First-principles data

rVV10 gives Ru(Ge) in hexagonal GeSb4Te7 [P-3m1] (1/4 substitution) a substitution energy of 1.01 eV.
r2SCAN+rVV10+SOC predicts that Hg(Ag) in AgCd2InSe4 [I-42m] (1/4 substitution) has a substitution energy of 0.74 eV.